Computed values

r2SCAN+rVV10 gives Cs₃Ba₂SrBi₃ (space group Amm2, #38) a rigidity modulus of 10 GPa and a Young's modulus of 24 GPa.
r2SCAN+U predicts that Ni₂Al₂O₅ (space group P3̄, #147) has a maximum atomic magnetic moment μ_max of 1.64 μB, a μ_0M_s of 0.00 T and an energy advantage of parallel spin alignment over the best alternative arrangement of -63 meV per magnetic atom.
r²SCAN gives Cs2NiSe3 (space group C2/m) (no spin) a crystallographic density Dx of 4.62 g/cc and a cohesive energy per atom of 3.16 eV atom⁻¹.
r²SCAN gives CsKCoH₃ (space group P3̄, #147) a volume of 21.1 Å^3/atom.
r2SCAN+rVV10 gives NiSi₂Sb (space group C2/m, #12) a theoretical Eg of 0.00 eV.
r2SCAN+rVV10 predicts that KMn₂AsTe (space group I4mm, #107) has a crystallographic density Dx of 4.52 g/cc, an E_compound − E_competing phases of -4 meV atom⁻¹ and a cohesive energy per atom of 3.43 eV atom⁻¹.
the RPA on formation and cohesion (on r2SCAN's orbitals) gives Ru₇Si₈ (space group R3, #146) a RPA energy of formation ΔEf of -0.51 eV atom⁻¹ and an atomisation energy per atom within the random phase approximation (RPA) of 5.96 eV atom⁻¹.
r²SCAN predicts that Sc2SnB2 (space group Cmmm) (no spin) has a formation energy per atom of -0.64 eV atom⁻¹.
r²SCAN gives BaY₂Mg₂C₃ (space group P2₁/m, #11) a volume of 21.9 Å^3/atom.
r²SCAN gives Sr3HfO5 (space group P4/mmm) a volume of 16.2 Å^3/atom.
r2SCAN+rVV10 predicts that the (001) Li₃In₃Sn₅ surface (space group P4̄2m, #111) has an E_surf of 0.72 J/m2.
r²SCAN gives Dy₃Mn₂Si₃ (space group Cmcm, #63) (remark: 4f moments left out) a maximum atomic magnetic moment μ_max of 3.48 μB, a μ_0M_s of 0.00 T, an unsigned degree of spin polarisation at EF of 0.00 % and an energy advantage of parallel spin alignment over the best alternative arrangement of -57 meV per magnetic atom.
r²SCAN predicts that ReMnGe₂ (space group P2₁, #4) (remark: the magnetic order is undecided) has a maximum atomic magnetic moment μ_max of 3.33 μB, a μ_0M_s of 0.00 T, an unsigned degree of spin polarisation at EF of 0.00 % and an energy advantage of parallel spin alignment over the best alternative arrangement of -3 meV per magnetic atom.
r²SCAN predicts that LiMgNbO₄ (space group P4₁22, #91) has a rigidity modulus of 51 GPa and a Young's modulus of 134 GPa.
r²SCAN predicts that Ca₃Hf₂Ge (space group Pm, #6) has a crystallographic density Dx of 5.07 g/cc, an E_compound − E_competing phases of 53 meV atom⁻¹, a cohesive energy per atom of 4.12 eV atom⁻¹ and a DOS at EF of 0.37 per eV per atom.
r2SCAN+rVV10 predicts that Ba₂SrPb₂Sn₄ (space group P3̄m1, #164) has a formation energy per atom of -0.65 eV atom⁻¹.